Computed values

| Crystal | Symmetry | System | Theory | Result |
|---|---|---|---|---|
| Co2OTe | P3m1 | - | GGA-PBEsol | lattice parameter a 3.419 Å; c-axis lattice parameter 5.798 Å; mass density 7.398 g/cm3; average distance from each atom to its closest neighbor 2.007 Å |
| In4S5Se | C2, No. 5 | +1.6% biaxial strain parallel to (010) | GGA-PBE | lattice parameter a 11.84 Å; lattice parameter b 6.585 Å; c-axis lattice parameter 7.319 Å; mass density 4.877 g/cm3; average distance from each atom to its closest neighbor 2.601 Å; min. Se–1NN distance 2.745 Å |